Simulation summary

| Compound | Symmetry | System | Theory | Remark | Result |
|---|---|---|---|---|---|
| Zn8SSe7 | P1 | neutral Zn vacancy (site 4 of 6), 32-atom cell, from the pure elements | DFT-LDA | doubtful: it includes the strain energy of another functional's geometry | E_f 3.44 eV |
| SrScAgSeTe2 | Cmcm | neutral O interstitial, 36-atom cell | GGA-PBEsol | - | calculated widest DOS gap near the Fermi level EF 0.657 eV; calculated highest occupied to lowest unoccupied eigenvalue gap 0.657 eV |
| L12 TiPd3 | Pm-3m | Pt substituting for Ti, 1 in 8 | GGA-PBEsol | doubtful: the average over energy may be far from the value at the Fermi level itself, and can even change the other way | DOS within ~0.4 eV of EF 0.544 states/eV per atom |
| Co2PtNi2 | - | (10-11) surface slab, about 9 Å thick (on the ordered crystal's own axes), with Fe for the outermost Co | GGA-PBEsol | - | total magnetic moment per atom 1.16 Bohr magnetons per atom |
| AgBSe2 | P-1 | two-dimensional structure, 1 layer | rVV10 | - | calculated minimum direct band gap 1.576 eV |
| V2Pd5 | C2/c | (001) face, 3.5 Å film | HSE06 hybrid DFT | - | total magnetic moment per atom 0.81 Bohr magnetons per atom |
| Ti3SiCN | P-3m1 | neutral boron interstitial (B(i)), 48-atom cell, from the pure elements | SCAN+rVV10 | doubtful: it includes the strain energy of another functional's geometry | E_f 0.89 eV |
| SrRh2O6 | P-31m | (11-20) face, 5.2 Å film | r2SCAN meta-GGA | - | electron affinity (EA) 4.94 eV |